{"compound": "OH⁻-induced splitting of SiH3-GeH3 (SiGe model cluster) at its Si–Ge bond under aqueous conditions", "system": "3 additional explicit water molecules, 1 M etchant, associative mechanism", "method": "ωB97M-V/SMD//B3LYP-D4", "remark": "this method missed its lab check", "complexation free energy at 25 °C (reactant complex minus separated reactants) [kJ/mol]": 31.6, "Gibbs free energy change at 25 °C from the separated reactants to transition state 1 (Si-O bond-forming step) [kJ/mol]": 52.7, "relative Gibbs energy of intermediate 1 (adduct, 25 °C, separated reactants = 0) [kJ/mol]": 19.7, "Gibbs free energy of the second intermediate (bond cleaved, new group on the central atom) relative to the separated reactants at 25 °C [kJ/mol]": 4.2, "Gibbs free energy of TS3 (H transfer) relative to the separated reactants at 25 °C [kJ/mol]": 13.4, "Gibbs free energy of the product complex relative to the separated reactants at 25 °C [kJ/mol]": -67.7}
{"compound": "aqueous oxidation of the Si-Si bond of Si(GeH3)(SiH3)(OH)-SiH3 (a cluster model of SiGe) by HO2⁻", "system": "microsolvated by 3 additional H2O, c(etchant) = 1 mol/L, oxidation in multiple steps", "method": "ωB97M-V/SMD//B3LYP-D4", "remark": "this method missed its lab check", "complexation free energy at 25 °C (reactant complex minus separated reactants) [kJ/mol]": -15.7, "Gibbs free energy change at 25 °C from the separated reactants to transition state 1 (Si-O bond-forming step) [kJ/mol]": 17.2, "relative Gibbs energy of the intermediate adduct (25 °C, separated reactants taken as zero) [kJ/mol]": -4.9, "second transition-state free energy at 25 °C for silicon–oxygen bond formation with hydrogen transfer and cleavage of the Si–Si and O–O bonds, referenced to infinitely separated reactants [kJ/mol]": 14.4, "Gibbs free energy of the product complex relative to the separated reactants at 25 °C [kJ/mol]": -535.1}
{"compound": "Si–N bond-breaking reaction of Si(OH)3-NH2 (a cluster representing silicon nitride) with HF and H3PO4 in water", "system": "3 extra explicit H2O, [preassociated etchant] = 1 M, associative mechanism", "method": "LC-ωPBE-D3(BJ)/SMD//B3LYP-D4", "remark": "this method missed its lab check", "complexation free energy at 25 °C (reactant complex minus separated reactants) [kJ/mol]": -11.0, "Gibbs free energy difference ΔG at 25 °C of transition state 1 (Si-F formation accompanied by H transfer) with respect to the sum of the isolated reactants [kJ/mol]": 3.9, "relative Gibbs energy of the intermediate adduct (25 °C, separated reactants taken as zero) [kJ/mol]": -47.4, "G_rel(TS2) at 25 °C (Si–N bond rupture, isolated reactants = 0) [kJ/mol]": -15.8, "Gibbs free energy of the product complex relative to the separated reactants at 25 °C [kJ/mol]": -76.3}
{"compound": "aqueous oxidation of the Si-H bond of Si(SiH3)3-H (a cluster model of silicon) by H2O2 with HCl", "system": "one-step oxidation mechanism, with 3 additional explicit waters, etchant as a preformed complex at 1 M", "method": "ωB97M-V/SMD//B3LYP-D4", "remark": "this method missed its lab check", "complexation free energy at 25 °C (reactant complex minus separated reactants) [kJ/mol]": 28.8, "Gibbs free energy of the product complex relative to the separated reactants at 25 °C [kJ/mol]": -390.6}
{"compound": "H3PO4-mediated Si–O bond scission in aqueous Si(OH)3-OZr(OH)3 (a molecular model of zirconium silicate)", "system": "3 additional explicit water molecules, 1 M etchant, associative mechanism", "method": "PBE0-D3(BJ)/SMD//B3LYP-D4", "remark": "this method missed its lab check; includes the metal's uptake of water; the metal may hold too few waters; forms with a further bridge, which can be much lower, were left out", "complexation free energy at 25 °C (reactant complex minus separated reactants) [kJ/mol]": -53.5, "Gibbs free energy change at 25 °C from the separated reactants to transition state 1 (Si-O bond-forming step) [kJ/mol]": 9.0, "relative Gibbs energy of the intermediate adduct (25 °C, separated reactants taken as zero) [kJ/mol]": 5.2, "G_rel(TS2) at 25 °C (Si–O bond rupture, isolated reactants = 0) [kJ/mol]": 21.0, "Gibbs free energy of the product complex relative to the separated reactants at 25 °C [kJ/mol]": -14.0}
{"compound": "the aqueous oxidation of the Ge-Si bond of Ge(OH)3-SiH3 (a cluster model of SiGe) by peracetic acid", "system": "3 further explicit waters, etchant at 1 mol/L, multistep oxidation", "method": "ωB97M-V/SMD//B3LYP-D4", "remark": "this method missed its lab check", "complexation free energy at 25 °C (reactant complex minus separated reactants) [kJ/mol]": 20.7, "free energy of TS1 with respect to the isolated reactants at 25 °C (Si–O formation with 2 H transfers) [kJ/mol]": 75.3, "relative Gibbs free energy of Int1 (bond unbroken, 25 °C, separated reactants = 0) [kJ/mol]": 70.5, "ΔG‡(TS2, H transfer) measured from the separated reactants at 25 °C [kJ/mol]": 70.9, "Gibbs energy of the second intermediate relative to the separated reactants (with the bond whole, 25 °C) [kJ/mol]": 70.6, "Gibbs energy of the third intermediate relative to the separated reactants (with the bond broken and nothing in its place, 25 °C) [kJ/mol]": 2.6}
{"compound": "aqueous reaction Si(NH2)F2-N(SiH3)2 + HF2⁻ (Si–N scission, SiN_x cluster model)", "system": "3 additional explicit water molecules, 1 M etchant, associative mechanism", "method": "ωB97M-V/C-PCM//B3LYP-D4", "remark": "this method missed its lab check", "complexation free energy at 25 °C (reactant complex minus separated reactants) [kJ/mol]": 33.5, "Gibbs free energy change at 25 °C from the separated reactants to transition state 1 (Si-F bond-forming step) [kJ/mol]": 40.1, "relative Gibbs energy of intermediate 1 (adduct, 25 °C, separated reactants = 0) [kJ/mol]": -3.2, "Gibbs free energy change from the isolated reactants to the second transition state (involving 2 H transfers) at 25 °C [kJ/mol]": 12.5, "second-intermediate free energy referenced to the free reactants (adduct, 25 °C) [kJ/mol]": -16.2, "G(TS3, Si-O forming) − G(separated reactants) at 25 °C [kJ/mol]": -2.4}
{"compound": "the aqueous cleavage of the Si-C bond of Si(OH)3-CH(SiH3)2 (a cluster model of SiC or SiCO) by OH⁻", "system": "3 further explicit waters, etchant at 1 mol/L, associative path", "method": "LC-ωPBE-D3(BJ)/SMD//B3LYP-D4", "remark": "this method missed its lab check", "complexation free energy at 25 °C (reactant complex minus separated reactants) [kJ/mol]": -6.8, "Gibbs free energy change at 25 °C from the separated reactants to transition state 1 (Si-O bond-forming step) [kJ/mol]": 54.7, "relative Gibbs energy of the intermediate adduct (25 °C, separated reactants taken as zero) [kJ/mol]": 26.8, "Gibbs energy at 25 °C of the second transition state, where the Si–C bond is cleaved and hydrogen is transferred, referenced to infinitely separated reactants [kJ/mol]": 80.8, "Gibbs free energy of the product complex relative to the separated reactants at 25 °C [kJ/mol]": -79.9}
{"compound": "Si–Ge bond oxidation by peracetic acid in water (SiH3–GeH3 cluster model of SiGe)", "system": "etchant conc. 1 M, single-step oxidation, 3 added explicit H₂O", "method": "ωB97M-V/C-PCM//B3LYP-D4", "remark": "this method missed its lab check", "complexation free energy at 25 °C (reactant complex minus separated reactants) [kJ/mol]": 36.6, "Gibbs energy of the transition state relative to the separated reactants (Si-O forms, Ge-O forms, Si-Ge breaks, O-O breaks and H transfer, 25 °C) [kJ/mol]": 129.5, "Gibbs free energy of the product complex relative to the separated reactants at 25 °C [kJ/mol]": -400.9}
{"compound": "breaking of the Si-O bond in a cluster model of SiO2, Si(OH)3-OSiH3, on reaction with NH3 in the aqueous phase", "system": "3 additional explicit water molecules, 1 M etchant, associative mechanism", "method": "ωB97M-V/C-PCM//B3LYP-D4", "remark": "this method missed its lab check", "complexation free energy at 25 °C (reactant complex minus separated reactants) [kJ/mol]": 30.0, "Gibbs free energy change at 25 °C from the separated reactants to transition state 1 (Si-N bond-forming step) [kJ/mol]": 50.8, "relative Gibbs energy of the intermediate adduct (25 °C, separated reactants taken as zero) [kJ/mol]": 45.0, "G_rel(TS2) at 25 °C (Si–O bond rupture, isolated reactants = 0) [kJ/mol]": 115.0, "Gibbs free energy of the product complex relative to the separated reactants at 25 °C [kJ/mol]": 82.8}
{"compound": "the aqueous cleavage of the Ge-Si bond of Ge(OH)2F-SiH3 (a cluster model of SiGe) by F⁻", "system": "3 further explicit waters, etchant at 1 mol/L, associative path", "method": "LC-ωPBE-D3(BJ)/SMD//B3LYP-D4", "remark": "this method missed its lab check", "complexation free energy at 25 °C (reactant complex minus separated reactants) [kJ/mol]": 27.6, "relative Gibbs energy of intermediate 1 (adduct, 25 °C, separated reactants = 0) [kJ/mol]": 13.4, "G_rel(TS2) at 25 °C (Ge–Si bond rupture, isolated reactants = 0) [kJ/mol]": 173.5, "Gibbs free energy of the second intermediate (bond cleaved, new group on the central atom) relative to the separated reactants at 25 °C [kJ/mol]": 166.3, "Gibbs free energy of the product complex relative to the separated reactants at 25 °C [kJ/mol]": -15.3}
{"compound": "HF2⁻-induced splitting of Y(OH)2(H2O)-OY(OH)2(H2O) (Y2O3 model cluster) at its Y–O bond under aqueous conditions", "system": "3 additional explicit waters, etchant concentration 1 mol/L, via initial coordination of the entering group to the metal", "method": "ωB97M-V/C-PCM//B3LYP-D4", "remark": "this method missed its lab check; includes the metal's uptake of water; the metal may hold too few waters; forms with a further bridge, which can be much lower, were left out", "complexation free energy at 25 °C (reactant complex minus separated reactants) [kJ/mol]": -90.6, "Gibbs free energy change at 25 °C from the separated reactants to transition state 1 (Y-F bond-forming step) [kJ/mol]": -71.1, "ΔG(INT1) at 25 °C relative to separated reactants (scissile bond intact, incoming non-water ligand coordinated to the metal) [kJ/mol]": -157.8, "relative free energy of TS2 at 25 °C (Y-F bond formation, separated reactants taken as zero) [kJ/mol]": -107.1, "ΔG(separated reactants → Int2) at 25 °C, with the bond still intact and a new ligand other than water on the metal [kJ/mol]": -191.5, "TS3 free energy vs. free reactants (Y-O bond rupture, 25 °C) [kJ/mol]": -126.7}